K2TiO3 in Cmc21, orthorhombic, gap: G0W0 | G0W0 from r²SCAN | calculated G0W0 direct quasiparticle gap 6.44 eV
KGe3TaO9 in P-6c2, hexagonal, gap: G0W0 | G0W0 from r²SCAN | calculated G0W0 direct quasiparticle gap 6.76 eV